Calculated properties

With GGA-PBE, we obtain for the rubidium potassium zinc fluoride RbKZn$_2$F$_6$ (Fm$\bar{3}$m, No. 225) a static ε$_r$ of 9.7. With GGA-PBEsol, we obtain for Al$_3$PAs$_2$ (P3m1, No. 156) a static ε$_r$ of 11.2. With GGA-PBEsol, we obtain for sinoite (disilicon dinitride oxide) ((001) biaxial strain, ε = -2%) a static ε$_r$ of 6.2. As measured, unstrained Si2N2O (Cmc21) has a static permittivity of 4.8 (ceramic, at 10 GHz). With DFT-LDA, we obtain for BaCaF$_2$Cl$_2$ (P4mm, No. 99) ([001] axis strained by +1.6%, remaining dimensions unchanged) a static ε$_r$ of 11.4. With GGA-PBEsol, we obtain for MgCd2S3 (Imm2) (on the lattice of MgCd2Se3) a static ε$_r$ of 10.6. With r2SCAN+D3(BJ)-ATM, we obtain for wurtzite ZnS (P63mc) a static ε$_r$ of 8.3. In the lab, ZnS (phase not stated) shows a static permittivity of 8.6. With GGA-PBEsol, we obtain for Cu2InGaO4 (P2/m) (remark: doubtful) a static ε$_r$ of 9.9. With GGA-PBEsol, we obtain for spinel magnesium gallate (Fd$\bar{3}$m, No. 227) ((001) biaxial strain, ε = -2%) a static ε$_r$ of 9.9. When unstrained MgGa2O4 (spinel, Fd-3m) is measured, the static permittivity is 11.7.